Calculated properties

Compound & Case & Theory & Remark & Initial-state contribution to the O 1s binding energy shift from the average over O atoms in the defect-free film [eV] & Initial-state O 1s core-level binding energy shift relative to the same atom in the defect-free structure [eV] \\
\hline
amorphous InGaZnO4 of low density (5.24 g/cm³) & O atom (bonded to 1 In, 1 Ga and 1 Zn; 3.05 Å from the defect) at an O vacancy (charge +2; the missing O was bonded to 2 Ga and 1 Zn; nearest metals Zn at 2.3 Å, Ga at 2.5 Å, Ga at 2.7 Å, In at 3.3 Å and Ga at 3.8 Å) & DFT-r2SCAN & not checked against measurements; a learned potential made the glass; includes a lasting rearrangement of the glass; without the cell's charged background, about 0.2 eV higher per unit of positive charge; with the core hole its sign may differ & 0.49 & 0.24 \\